1. rock-salt NaCl in Fm-3m, neutral Na-site vacancy, 32-atom supercell, Cl-rich conditions: vdW-DF (remark: doubtful: it includes the strain energy of another functional's geometry) defect formation enthalpy ΔHf 0.7 eV
2. AlGa2InO6 in Cm, neutral antisite Al on the Ga sublattice (6-fold site), 30-atom supercell, referenced to the pure elements: DFT-PBEsol defect formation enthalpy ΔHf -2.9 eV
3. AlTi4C2As in P-6m2, neutral Al-site vacancy, 32-atom supercell, referenced to the pure elements: optB88-vdW (remark: doubtful: it includes the strain energy of another functional's geometry) defect formation enthalpy ΔHf 2.8 eV
4. orthorhombic RuB2, neutral Ru-site vacancy, 24-atom supercell, Ru-rich conditions: DFT-PBEsol defect formation enthalpy ΔHf 4.3 eV
5. Sn3S5Se in P3m1, neutral interstitial Sn, 36-atom supercell, referenced to the pure elements: SevenNet-l3i5+D3(BJ) (machine-learned potential) defect formation enthalpy ΔHf 0.3 eV
6. Si6C5Ge in Pmm2, neutral Ge interstitial, 48-atom cell, from the pure elements: DFT-PBEsol defect formation enthalpy ΔHf 4.7 eV
7. ordered Ge0.375Si0.625 in P3m1, neutral Ge-site vacancy (site 2 of 3), 32-atom supercell, Si-rich conditions: MACE-MPA-0 (machine-learned potential) defect formation enthalpy ΔHf 2.8 eV
8. Zn2CdMg3O6 in P3m1, neutral antisite Cd on the Zn sublattice (site 1 of 2), 36-atom supercell, referenced to the pure elements: SevenNet-l3i5 (machine-learned potential) defect formation enthalpy ΔHf 1.0 eV
9. zinc-blende BiGa in F-43m, neutral Bi-site vacancy, 32-atom supercell, Ga-rich conditions: MACE-MPA-0 (machine-learned potential) defect formation enthalpy ΔHf 1.5 eV
10. ordered Al0.75Ga0.25As in P-43m, neutral interstitial Ga, 32-atom supercell, referenced to the pure elements: SevenNet-l3i5 (machine-learned potential) defect formation enthalpy ΔHf 2.0 eV
11. W2S3Te in P3m1, neutral Te vacancy, 24-atom cell, from the pure elements: PET-OMat-S+D3(BJ) (machine-learned potential) defect formation enthalpy ΔHf 1.9 eV
12. MnCo4Ni3 in P-4m2, neutral Mn vacancy, 32-atom cell, from the pure elements: PET-OMat-S (machine-learned potential) defect formation enthalpy ΔHf 2.0 eV
13. Nb3S4 in P6_3/m, neutral interstitial Nb, 28-atom supercell, Nb-rich conditions: DFT-PBEsol (remark: doubtful: it includes the strain energy of another functional's geometry) defect formation enthalpy ΔHf 2.0 eV
14. In2Ga3AlAs6 in Pm, neutral As-on-In antisite (site 1 of 2), 24-atom cell, from the pure elements: SCAN (remark: doubtful: it includes the strain energy of another functional's geometry) defect formation enthalpy ΔHf 1.8 eV
15. EuGe2-type SrGe2, neutral interstitial Sr, 27-atom supercell, Sr-rich conditions: DFT-PBE defect formation enthalpy ΔHf 3.1 eV
16. TlVC2 in R3m, neutral C vacancy (3-fold site), 28-atom cell, from the pure elements: MACE-MPA-0+D3(BJ) (machine-learned potential) (remark: doubtful: it relaxed to a cell whose proportions differ from the given one's by over 8%) defect formation enthalpy ΔHf 0.8 eV
17. normal spinel SnMg2O4 in Fd-3m, neutral Mg-site vacancy, 28-atom supercell, referenced to the pure elements: MACE-MPA-0+D3(BJ) (machine-learned potential) defect formation enthalpy ΔHf 9.0 eV
18. ordered Ta0.75Nb0.25 in Fm-3m, neutral antisite Ta on the Nb sublattice, 32-atom supercell, Nb-rich conditions: DFT-PBEsol defect formation enthalpy ΔHf 0.0 eV
19. SnGeSi2O8 in Imm2, neutral Si-site vacancy (site 1 of 2), 36-atom supercell, referenced to the pure elements: MACE-MPA-0 (machine-learned potential) defect formation enthalpy ΔHf 12.9 eV
20. AlIn2AsSb2 in P3m1, neutral antisite As on the In sublattice (next to 1 As and 3 Sb), (0001) biaxial strain ε = +2% (indexed on the ordered crystal's axes), 24 atoms per cell, elemental reference states: DFT (LDA) (remark: doubtful: it includes the strain energy of another functional's geometry) defect formation enthalpy ΔHf 1.3 eV
21. BaSrSi4 in P2/m, neutral Ba vacancy, 24-atom cell, from the pure elements: PET-MAD-S 1.6 (machine-learned potential) defect formation enthalpy ΔHf 2.2 eV
22. zinc-blende GaSb in F-43m, neutral antisite Ga on the Sb sublattice, 32-atom supercell, Ga-rich conditions: DFT-r2SCAN (remark: doubtful: it includes the strain energy of another functional's geometry) defect formation enthalpy ΔHf 0.4 eV
23. ordered In0.25Al0.75P in P3m1, neutral interstitial P, 32-atom supercell, referenced to the pure elements: DFT-PBE defect formation enthalpy ΔHf 2.9 eV
24. Ni2Pd3PtSi3 in Amm2, neutral Ni-site vacancy, 36-atom supercell, referenced to the pure elements: MACE-MPA-0 (machine-learned potential) defect formation enthalpy ΔHf 1.1 eV
25. zinc-blende InAs in F-43m, neutral In vacancy, 32-atom cell, In-rich: DFT-PBEsol (remark: doubtful) defect formation enthalpy ΔHf 3.4 eV
26. GaAlP2 in R3m, neutral Ga-on-Al antisite (site 1 of 2), under -2.4% of biaxial strain in the (0001) plane ({111} on the underlying cubic axes), 32-atom cell, from the pure elements: vdW-DF-cx (remark: doubtful: it includes the strain energy of another functional's geometry) defect formation enthalpy ΔHf 0.5 eV
27. willemite-II Si3N4 in I-43d, neutral N vacancy, 28-atom cell, Si-rich: PBEsol+D3(BJ) (remark: doubtful: it includes the strain energy of another functional's geometry) defect formation enthalpy ΔHf 3.5 eV
28. NiCoSi4 in P4/mmm, neutral Co-site vacancy, 24-atom supercell, referenced to the pure elements: MACE-MPA-0 (machine-learned potential) defect formation enthalpy ΔHf 3.1 eV
29. Ag in Fm-3m, neutral vacancy, 27-atom supercell, referenced to the pure elements: PET-OMAD-S (machine-learned potential) defect formation enthalpy ΔHf 1.0 eV; vs expt.: Ag (Fm-3m): vacancy formation energy 1.1 eV (average of experimental values)
30. ordered Ga0.75Al0.25N in P3m1, neutral antisite Al on the Ga sublattice (site 3 of 3), 32-atom supercell, referenced to the pure elements: DFT (LDA) defect formation enthalpy ΔHf -1.8 eV
31. Ge2BiSbTe5 in Cm, neutral F interstitial, 36-atom supercell, referenced to the pure elements: DFT-PBEsol defect formation enthalpy ΔHf -1.4 eV
32. B2 TlMg, neutral interstitial Tl, 32-atom supercell, Tl-rich conditions: DFT-PBEsol defect formation enthalpy ΔHf 2.1 eV